First-principles data

W2Ge (No. 2) | DFT (r2SCAN) | mass density 13.47 g/cc | energy above the convex hull of competing phases 126 meV/atom | E_coh per atom 6.48 eV per atom | total density of states (TDOS) at EF 0.27 per eV per atom
La2O3 (R-3c) | DFT (r2SCAN) | mass density 6.14 g/cc | E_coh per atom 6.91 eV per atom [measured: La2O3 (P-3m1): density = 6.51 g/cm³ (approximate), cohesive energy = 7.052 eV per atom (heats of formation)]